First-principles data

clean Mo(110) surface, reaction [C6H17N2Si]* + Mo(C6H6)2 → [C6H17N2Si]Mo(C6H6)* + C6H6 at a full inhibitor layer of bis(dimethylamino)dimethylsilane (bound by SiMe2(NMe2)2 → SiC6H17N2* + ½ H2; 2.0 per nm²), in-plane cell area 1.54 nm², pressure of the gas 10 Pa
functional: transition-state theory on rev-vdW-DF2//r²SCAN+rVV10
remark: not checked against measurements; a spectator ligand has slipped on or left its metal; from a constrained structure, not a true saddle; with estimated vibrations
lg(k/s⁻¹) for the reaction starting from the adsorbed state, 250 °C: -10.7

α-cristobalite SiO2(101) with 4.9 single silanols per nm², etch step (*O)3SiH + H2O(g) → (*O)3Si(OH) + H2(g) (H2O replacing H), 1.63 nm² cell
functional: transition-state theory on HSE06-D3(BJ)//r²SCAN+rVV10 with a CCSD(T) cluster correction
remark: r2SCAN+rVV10 missed its lab check on barriers
log10 of the rate of passage through the TS in s⁻¹ per free site from the gas-phase reactant at 1 Torr and 250 °C: -11.6
log10 of the rate of passage through the TS in s⁻¹ per free site from the gas-phase reactant at 1 Torr and 600 °C: -6.2
log10(k/s⁻¹) for barrier crossing from the adsorbed state at 25 °C: -21.9
log10(k/s⁻¹) for barrier crossing from the adsorbed state at 250 °C: -7.2
log10(k/s⁻¹) for barrier crossing from the adsorbed state at 600 °C: 0.6